First-principles data

monoclinic hafnia, Mg substitutional on Hf, total spin moment of 2 μB in the +2 charge state and 1 μB in the +1 charge state | DFT-HSE06 (remark: the same atoms are lower as another defect; the host also self-traps holes; from an extrapolated curve; such barriers missed their lab check, and real ones can be far lower) | classical activation energy for hole capture at charge +1, from the CC diagram 0.18 eV | activation barrier for capture of a hole at charge +1, Marcus model 0.20 eV